compound & symmetry & theory & result \\
\hline
Y3HfPt4PbBi3 & #23 & r2SCAN meta-GGA & enthalpy of formation -1.07 eV atom⁻¹ \\
CuTaO3 & #167 & r²SCAN+rVV10 & enthalpy of formation -2.28 eV atom⁻¹ \\
Li4ZnTi8V4N17 & #87 & DFT (PBEsol) & theoretical density 5.09 g cm⁻³; energy relative to the most stable decomposition products 69 meV atom⁻¹; DOS at the Fermi level 0.30 per eV per atom \\
Sr2LaAlO5 & Fmmm & r2SCAN meta-GGA & computed minimum direct band gap 4.08 eV \\